Simulation summary

Crystal; Symmetry; Case; Functional; Remark; Surface energy [J/m²]
(21-30) hexagonal Ta₂Co₃Al surface; P6₃/mmc, hexagonal; -; r²SCAN; -; 2.8
(10-10) NiAs-type rhodium monotelluride surface; -; -; r2SCAN+rVV10; -; 0.8
(001) tetragonal TaPt₅Al surface; P4/mmm, tetragonal; -; r²SCAN; -; 1.9
(010) orthorhombic InAlN₂ surface; Pna2₁, orthorhombic; -; r²SCAN; -; 1.9
(110) monoclinic Li₄CuGa₂SbS₈ surface; Pc, monoclinic; -; r2SCAN+rVV10; -; 0.5
(102) tetragonal Sr₄NiFeGe₂O₁₂ surface; P4/mmm, tetragonal; -; r²SCAN; -; 1.0
K2PtTe2; Immm; (110) surface; r2SCAN+rVV10; -; 0.3
(1-20) triclinic V₂Si₄O₁₃ surface; P1, triclinic; -; r²SCAN; -; 1.1
(20-21) hexagonal Sc₂HfCO₂ surface; P6₃/mmc, hexagonal; -; r²SCAN; -; 1.7
(102) orthorhombic manganese diboride surface; Pnma, orthorhombic; -; r²SCAN; -; 2.4
Sr4Sb2Te; I-42d; (100) surface; r2SCAN+rVV10; may be polar; 0.9
(10-1) monoclinic WAl₃ surface; C2/m, monoclinic; -; r²SCAN; -; 1.4